Q: What does r²SCAN+rVV10 give for Sb1 Se5 Y7 [Cmcm]?
A: The nearest neighbours (Y–Se) is 2.78 Å and the nearest neighbours (Y–Sb) is 3.03 Å.

Q: What does r²SCAN give for Ba2 Cu1 Pt2 [Immm]?
A: The wavelength (dip in reflectance) is 470 nm and the reflectance (dip in reflectance) is 40 %.

Q: What does r²SCAN give for U2As [P21/m]?
A: The magnetisation is 0.47 T and the spin polarisation at Fermi level is 35 %.

Task: estimate the r²SCAN result for Zn4B6O12S [I-43m].
Answer: bulk over shear modulus 2.11, longitudinal sound speed 8.70 km/s, transverse sound speed 4.69 km/s, mean sound speed 5.23 km/s, Debye temperature 733 K and minimum lattice thermal conductivity 2.2 W/(m K)